At the scalar-relativistic r²SCAN level, an isolated Te⁰–Pt⁰ atom pair (best candidate found for the electronic ground state) shows an E_HOMO at R = 1.5 Å of -5.36 eV, an E_HOMO at R = 1.6 Å of -5.31 eV, an E_HOMO at R = 1.8 Å of -5.38 eV, an E_HOMO at R = 2 Å of -5.57 eV and an E_HOMO at R = 2.2 Å of -5.78 eV.
At the scalar-relativistic r²SCAN level, an isolated pair of neutral C and Sc atoms (lowest electronic state found) shows an E_HOMO at R = 1.4 Å of -3.65 eV and an E_HOMO at R = 1.5 Å of -3.83 eV.
According to scalar-relativistic r²SCAN, an isolated pair of neutral K and V atoms (lowest electronic state found) has an E_HOMO at R = 1.1 Å of -4.43 eV, an E_HOMO at R = 1.2 Å of -3.69 eV, an E_HOMO at R = 1.3 Å of -3.26 eV, an E_HOMO at R = 1.4 Å of -3.00 eV, an E_HOMO at R = 1.5 Å of -2.90 eV and an E_HOMO at R = 1.6 Å of -2.88 eV.
At the scalar-relativistic r²SCAN level, an isolated Hf⁰–Ta⁰ atom pair (best candidate found for the electronic ground state) shows an E_HOMO at R = 0.4 Å of -2.57 eV, an E_HOMO at R = 0.45 Å of -3.58 eV, an E_HOMO at R = 0.5 Å of -1.91 eV, an E_HOMO at R = 0.6 Å of -5.27 eV, an E_HOMO at R = 0.7 Å of -5.63 eV and an E_HOMO at R = 0.8 Å of -5.74 eV.
At the scalar-relativistic r²SCAN level, an isolated Rh⁰–Ag⁰ atom pair (best candidate found for the electronic ground state) shows an E_HOMO at R = 1.4 Å of -3.80 eV, an E_HOMO at R = 1.5 Å of -4.09 eV, an E_HOMO at R = 1.6 Å of -4.38 eV, an E_HOMO at R = 1.8 Å of -4.63 eV, an E_HOMO at R = 2 Å of -4.86 eV and an E_HOMO at R = 2.2 Å of -4.99 eV.
According to scalar-relativistic r²SCAN, an isolated pair of neutral S and Sr atoms (lowest electronic state found) has an E_HOMO at R = 0.5 Å of -5.11 eV, an E_HOMO at R = 0.6 Å of -4.67 eV, an E_HOMO at R = 0.7 Å of -3.63 eV, an E_HOMO at R = 0.8 Å of -4.42 eV, an E_HOMO at R = 0.9 Å of -3.21 eV and an E_HOMO at R = 1 Å of -2.13 eV.
At the scalar-relativistic r²SCAN level, an isolated Sn⁰–Sb⁰ atom pair (best candidate found for the electronic ground state) shows an E_HOMO at R = 2.4 Å of -5.47 eV.
At the scalar-relativistic r²SCAN level, an isolated V⁰–Sr⁰ atom pair (best candidate found for the electronic ground state) shows an E_HOMO at R = 0.6 Å of -4.80 eV, an E_HOMO at R = 0.7 Å of -4.39 eV, an E_HOMO at R = 0.8 Å of -5.18 eV, an E_HOMO at R = 0.9 Å of -4.66 eV, an E_HOMO at R = 1 Å of -3.90 eV and an E_HOMO at R = 1.1 Å of -3.52 eV.
At the scalar-relativistic r²SCAN level, an isolated pair of neutral Si and La atoms (lowest electronic state found) shows an E_HOMO at R = 0.25 Å of -3.51 eV, an E_HOMO at R = 0.3 Å of -3.22 eV, an E_HOMO at R = 0.35 Å of -2.62 eV, an E_HOMO at R = 0.4 Å of -2.69 eV, an E_HOMO at R = 0.45 Å of -3.09 eV and an E_HOMO at R = 0.5 Å of -4.08 eV.
At the scalar-relativistic r²SCAN level, an isolated pair of neutral Li atoms (lowest electronic state found) shows an E_HOMO at R = 0.6 Å of -4.03 eV, an E_HOMO at R = 0.7 Å of -3.96 eV, an E_HOMO at R = 0.8 Å of -3.88 eV, an E_HOMO at R = 0.9 Å of -3.79 eV, an E_HOMO at R = 1 Å of -3.69 eV and an E_HOMO at R = 1.1 Å of -3.57 eV.
According to scalar-relativistic r²SCAN, the Hg–Hg pair (neutral atoms, isolated) (best candidate found for the electronic ground state) has an E_HOMO at R = 1.6 Å of -3.94 eV, an E_HOMO at R = 1.8 Å of -4.50 eV, an E_HOMO at R = 2 Å of -4.89 eV, an E_HOMO at R = 2.2 Å of -5.20 eV, an E_HOMO at R = 2.4 Å of -5.47 eV and an E_HOMO at R = 2.6 Å of -5.71 eV.
At the scalar-relativistic r²SCAN level, an isolated pair of neutral Ni and Lu atoms (lowest electronic state found) shows an E_HOMO at R = 1.3 Å of -3.05 eV, an E_HOMO at R = 1.4 Å of -3.28 eV, an E_HOMO at R = 1.5 Å of -3.31 eV, an E_HOMO at R = 1.6 Å of -3.35 eV, an E_HOMO at R = 1.8 Å of -3.43 eV and an E_HOMO at R = 2 Å of -3.55 eV.
At the scalar-relativistic r²SCAN level, an isolated K⁰–Mn⁰ atom pair (best candidate found for the electronic ground state) shows an E_HOMO at R = 0.2 Å of -6.31 eV, an E_HOMO at R = 0.25 Å of -6.30 eV, an E_HOMO at R = 0.3 Å of -4.89 eV, an E_HOMO at R = 0.35 Å of -4.25 eV, an E_HOMO at R = 0.4 Å of -4.18 eV and an E_HOMO at R = 0.45 Å of -4.21 eV.
At the scalar-relativistic r²SCAN level, an isolated pair of neutral Ca and Hf atoms (lowest electronic state found) shows an E_HOMO at R = 2.2 Å of -2.74 eV, an E_HOMO at R = 2.4 Å of -2.89 eV, an E_HOMO at R = 2.6 Å of -3.15 eV and an E_HOMO at R = 2.8 Å of -3.18 eV.
According to scalar-relativistic r²SCAN, an isolated H⁰–Pd⁰ atom pair (best candidate found for the electronic ground state) has an E_HOMO at R = 1.2 Å of -5.21 eV and an E_HOMO at R = 1.3 Å of -5.27 eV.
According to scalar-relativistic r²SCAN, an isolated Nb⁰–Cs⁰ atom pair (best candidate found for the electronic ground state) has an E_HOMO at R = 0.8 Å of -3.77 eV, an E_HOMO at R = 0.9 Å of -3.20 eV, an E_HOMO at R = 1 Å of -3.71 eV, an E_HOMO at R = 1.1 Å of -3.91 eV, an E_HOMO at R = 1.2 Å of -4.46 eV and an E_HOMO at R = 1.3 Å of -4.50 eV.
At the scalar-relativistic r²SCAN level, an isolated Si⁰–S⁰ atom pair (best candidate found for the electronic ground state) shows an E_HOMO at R = 0.9 Å of -3.82 eV, an E_HOMO at R = 1 Å of -4.09 eV, an E_HOMO at R = 1.1 Å of -4.62 eV, an E_HOMO at R = 1.2 Å of -5.22 eV, an E_HOMO at R = 1.3 Å of -5.72 eV and an E_HOMO at R = 1.4 Å of -6.10 eV.
At the scalar-relativistic r²SCAN level, an isolated Mo⁰–Te⁰ atom pair (best candidate found for the electronic ground state) shows an E_HOMO at R = 1.4 Å of -4.06 eV, an E_HOMO at R = 1.5 Å of -4.24 eV, an E_HOMO at R = 1.6 Å of -4.55 eV, an E_HOMO at R = 1.8 Å of -3.73 eV, an E_HOMO at R = 2 Å of -3.92 eV and an E_HOMO at R = 2.2 Å of -4.18 eV.
At the scalar-relativistic r²SCAN level, an isolated He⁰–I⁰ atom pair (best candidate found for the electronic ground state) shows an E_HOMO at R = 0.35 Å of -2.09 eV, an E_HOMO at R = 0.4 Å of -1.87 eV, an E_HOMO at R = 0.45 Å of -1.84 eV, an E_HOMO at R = 0.5 Å of -2.10 eV, an E_HOMO at R = 0.6 Å of -2.58 eV and an E_HOMO at R = 0.7 Å of -2.93 eV.
At the scalar-relativistic r²SCAN level, an isolated Li⁰–Sr⁰ atom pair (best candidate found for the electronic ground state) shows an E_HOMO at R = 0.35 Å of -3.60 eV, an E_HOMO at R = 0.4 Å of -3.49 eV, an E_HOMO at R = 0.45 Å of -3.48 eV, an E_HOMO at R = 0.5 Å of -3.41 eV, an E_HOMO at R = 0.6 Å of -3.26 eV and an E_HOMO at R = 0.7 Å of -3.05 eV.
At the scalar-relativistic r²SCAN level, an isolated Li⁰–Tc⁰ atom pair (best candidate found for the electronic ground state) shows an E_HOMO at R = 0.1 Å of -4.49 eV, an E_HOMO at R = 0.125 Å of -4.55 eV, an E_HOMO at R = 0.15 Å of -4.60 eV, an E_HOMO at R = 0.2 Å of -4.68 eV, an E_HOMO at R = 0.25 Å of -4.72 eV and an E_HOMO at R = 0.3 Å of -4.45 eV.
According to scalar-relativistic r²SCAN, an isolated Ta⁰–Bi⁰ atom pair (best candidate found for the electronic ground state) has an E_HOMO at R = 1.6 Å of -4.54 eV, an E_HOMO at R = 1.8 Å of -4.75 eV, an E_HOMO at R = 2 Å of -4.95 eV, an E_HOMO at R = 2.2 Å of -4.92 eV and an E_HOMO at R = 2.4 Å of -5.01 eV.
According to scalar-relativistic r²SCAN, an isolated C⁰–Cl⁰ atom pair (best candidate found for the electronic ground state) has an E_HOMO at R = 0.1 Å of -2.96 eV, an E_HOMO at R = 0.125 Å of -2.95 eV, an E_HOMO at R = 0.15 Å of -2.97 eV, an E_HOMO at R = 0.2 Å of -2.98 eV, an E_HOMO at R = 0.25 Å of -2.18 eV and an E_HOMO at R = 0.3 Å of -2.75 eV.
At the scalar-relativistic r²SCAN level, an isolated pair of neutral Ti and Sr atoms (lowest electronic state found) shows an E_HOMO at R = 2 Å of -3.05 eV, an E_HOMO at R = 2.2 Å of -3.16 eV, an E_HOMO at R = 2.4 Å of -3.08 eV and an E_HOMO at R = 2.6 Å of -2.93 eV.
At the scalar-relativistic r²SCAN level, an isolated pair of neutral B and La atoms (lowest electronic state found) shows an E_HOMO at R = 0.15 Å of -1.58 eV, an E_HOMO at R = 0.2 Å of -2.67 eV, an E_HOMO at R = 0.25 Å of -3.21 eV, an E_HOMO at R = 0.3 Å of -3.21 eV, an E_HOMO at R = 0.35 Å of -3.25 eV and an E_HOMO at R = 0.4 Å of -3.24 eV.
At the scalar-relativistic r²SCAN level, an isolated Co⁰–Tl⁰ atom pair (best candidate found for the electronic ground state) shows an E_HOMO at R = 0.8 Å of -4.22 eV, an E_HOMO at R = 0.9 Å of -5.00 eV, an E_HOMO at R = 1 Å of -4.94 eV, an E_HOMO at R = 1.1 Å of -4.95 eV, an E_HOMO at R = 1.2 Å of -4.61 eV and an E_HOMO at R = 1.3 Å of -4.27 eV.
At the scalar-relativistic r²SCAN level, an isolated pair of neutral Cu and Ag atoms (lowest electronic state found) shows an E_HOMO at R = 0.3 Å of -5.07 eV, an E_HOMO at R = 0.35 Å of -5.73 eV, an E_HOMO at R = 0.4 Å of -5.76 eV, an E_HOMO at R = 0.45 Å of -5.85 eV, an E_HOMO at R = 0.5 Å of -5.09 eV and an E_HOMO at R = 0.6 Å of -5.04 eV.
According to scalar-relativistic r²SCAN, an isolated B⁰–Rh⁰ atom pair (best candidate found for the electronic ground state) has an E_HOMO at R = 0.125 Å of -3.92 eV, an E_HOMO at R = 0.15 Å of -3.88 eV, an E_HOMO at R = 0.2 Å of -3.76 eV, an E_HOMO at R = 0.25 Å of -4.25 eV, an E_HOMO at R = 0.3 Å of -4.50 eV and an E_HOMO at R = 0.35 Å of -4.37 eV.
At the scalar-relativistic r²SCAN level, an isolated pair of neutral Ge and Ag atoms (lowest electronic state found) shows an E_HOMO at R = 1.3 Å of -5.03 eV, an E_HOMO at R = 1.4 Å of -4.91 eV, an E_HOMO at R = 1.5 Å of -4.81 eV, an E_HOMO at R = 1.6 Å of -4.61 eV, an E_HOMO at R = 1.8 Å of -4.50 eV and an E_HOMO at R = 2 Å of -4.45 eV.
According to scalar-relativistic r²SCAN, an isolated Li⁰–Ta⁰ atom pair (best candidate found for the electronic ground state) has an E_HOMO at R = 0.125 Å of -4.27 eV, an E_HOMO at R = 0.15 Å of -5.02 eV, an E_HOMO at R = 0.2 Å of -5.01 eV, an E_HOMO at R = 0.25 Å of -5.07 eV, an E_HOMO at R = 0.3 Å of -5.15 eV and an E_HOMO at R = 0.35 Å of -5.23 eV.
At the scalar-relativistic r²SCAN level, an isolated pair of neutral Rh atoms (lowest electronic state found) shows an E_HOMO at R = 0.35 Å of -4.45 eV, an E_HOMO at R = 0.4 Å of -4.88 eV, an E_HOMO at R = 0.45 Å of -4.74 eV, an E_HOMO at R = 0.5 Å of -4.61 eV, an E_HOMO at R = 0.6 Å of -4.78 eV and an E_HOMO at R = 0.7 Å of -4.14 eV.
According to scalar-relativistic r²SCAN, an isolated Ga⁰–Tl⁰ atom pair (best candidate found for the electronic ground state) has an E_HOMO at R = 2.4 Å of -4.19 eV.